Pt3S3TeSe2, sheet | GGA-PBEsol (remark: doubtful: it includes the strain energy of another functional's geometry) | mixing enthalpy ΔH_mix with respect to PtSSe and PtSTe in the same 2D structure -2.972 meV atom⁻¹